First-principles data

Pd₆BaSi₄ [P6̄m2, hexagonal], Si_Pd× center (11-fold site), 33-atom supercell, referenced to the pure elements; DFT-PBEsol; E_form: 1.97 eV
NiPtTi₂Ge₂ [Pm, monoclinic], V_Ti× center (site 8 of 8), 48-atom supercell, referenced to the pure elements; DFT-PBEsol; E_form: 4.64 eV
Al₄AuPt [P4/mmm, tetragonal], V_Au× center, 24-atom supercell, referenced to the pure elements; SCAN (remark: doubtful: it includes the strain energy of another functional's geometry); E_form: 3.86 eV
BaSrIrGa [R3m], (11-20) surface, 4.3 Å film; DFT-r2SCAN; theoretical bandgap energy: 0.00 eV
GaCu₂PdSc₄ [R3̄m, rhombohedral], V_Cu× center, calculated in a cell of 32 atoms; HISS; DOS near EF (about ±0.4 eV): 0.504 states/eV per atom
AlInAsSb (112̄0) surface [P3m1, trigonal], slab thickness = 10.8 Å; SCAN (remark: doubtful: it includes the strain energy of another functional's geometry); E_surf: 0.45 J/m^2
In₃Pt₂RhMg₃ (101̄0) surface [P6̄2m, hexagonal], slab thickness = 6.7 Å; DFT-HSE06 (remark: doubtful: it includes the strain energy of another functional's geometry); E_surf: 1.18 J/m^2
Al₄Cu₃Ir₄Mo [C2, monoclinic]; DFT-PBEsol; heat of formation: -0.31 eV atom⁻¹
RhAuCuZn [F-43m]; PET-OMAD-S (machine-learned potential); lowest optical-branch frequency at the BZ center (negative for an imaginary mode): 135.0 cm⁻¹
WTa₅C₆ [C2/m, monoclinic], V_C× center (next to 6 Ta), 36-atom supercell, referenced to the pure elements; DFT-r2SCAN (remark: doubtful); E_form: 0.62 eV
SnZrCa₂N₄ [P2/m, monoclinic], Sc_Ca center (site 2 of 2), 1-in-8 replacement; DFT-PBEsol; theoretical largest spacing between adjacent energy levels near the Fermi level: 0.959 eV; theoretical energy of the lowest unoccupied state relative to the highest occupied state: 0.000 eV
Pt₂TiScCa [I4̄m2, tetragonal], Ta_Sc center, 1-in-5 replacement; AM05; DOS near EF (about ±0.4 eV): 0.738 states/eV per atom
CuNa₅N₂ [I4/mmm, tetragonal]; DFT-PBEsol; DOS near EF (about ±0.4 eV): 0.476 states/eV per atom
ZrSe2Cl2 [C2/m]; rev-vdW-DF2; electron effective mass: 0.40 m_e
SnAg₂Se₃, (010)-oriented film, t_film ≈ 13 Å, surface ∥ parent {110}_cubic; DFT-PBEsol; DOS near EF (about ±0.2 eV): 0.084 states/eV per atom
YHOSe (1 0 0) surface [P2₁/m, monoclinic], slab thickness = 20.6 Å; r2SCAN+D3(BJ)-ATM; theoretical bandgap energy: 2.57 eV